Simulation summary

ScGaAlN3 (scandium gallium aluminum nitride) [P3m1], (11-20) face, 8.1 Å film by PBEsol → electron affinity 2.75 eV
CrCoS2Br2, 2D sheet by HSE03 → electron affinity 5.43 eV
HfTiO4 [P2/c], (001) surface, 5.1 Å film by HSEsol → electron affinity 2.60 eV
MnP2SnS6 [C2], 2D sheet, 2 layers by r2SCAN+rVV10 → electron affinity 4.12 eV
Ge2SbAuTe5 [P3m1], (11-20) face, 4.2 Å film by LDA → electron affinity 4.17 eV
NaLaOSe [R3m], (11-20) face, 16.0 Å film by PBE+D3 → electron affinity 1.74 eV
Na3AsS4 [P-421c], (001) surface, 18.0 Å film by PBEsol → electron affinity 4.29 eV
ordered InSe0.5S0.5 [R3m], 2D sheet, 1 layer by PBE+D3 (remark: doubtful) → electron affinity 4.68 eV